Computed values

Formula; Space group; Case; Functional; Remark; CBM effective mass [mₑ]; experiment
K2TaNbO6; P4/mmm; +1.8% shear strain between [001] and [100]; DFT-PBEsol; doubtful; 0.39; -
ordered Sn₀.₇₅Si₀.₂₅O₂; R-3, #148; -; DFT-PBEsol; -; 0.15; -
ZrSi₂N₄; Pm, #6; under uniaxial strain of -2.4% in the [010] direction; DFT-PBE; doubtful: the k-points may have missed a band edge, or a crossing of bands; 1.15; -
ordered Ge₀.₅Sn₂.₅N₄; I-4, #82; -; DFT-PBE; doubtful: the gap is so narrow that the bands may be inverted; 0.11; -
PbMgS2; R3m; -; PBEsol+U; -; 0.54; -
Si2N2O; Cmc21; -2.4% uniaxial strain along [100]; DFT-PBE; -; 0.47; -
ordered Sn₀.₂₅Si₀.₇₅O₂; Fmm2, #42; -; WC; -; 2.13; -
Zn₄InScO₇; P6₃/mmc, #194; -; DFT-PBE; -; 0.21; -
AlB₃N₄; P-4m2, #115; biaxially strained by -1.5% in the (110) plane; GFN1-xTB (tight binding); doubtful; 2.08; -
PbSrTi₂O₆; Fm-3m, #225; -; DFT (LDA); -; 0.57; -
H₂CdSnO₄; Pm, #6; -; DFT-PBE; -; 0.24; -
cubic aluminum arsenide; -; shear strain of +1.5% between the [001] and [110] directions; DFT-PBE; doubtful; 0.32; unstrained AlAs (F-43m): electron mass = 0.71 m_e (low temperature)
WMoS₂Se₂; P3m1, #156; P = 0.5 GPa; GLLB-SC; -; 0.56; -
HfSiO₄ (hafnium silicate); P-3m1, #164; -; DFT-PBE; -; 0.78; -
Mg2GaAl3O8; Cm; -1.2% uniaxial strain along [010]; DFT-PBEsol; -; 0.33; -
Pb₂TiSnO₆; P4/mmm, #123; -; DFT (LDA); doubtful; 0.68; -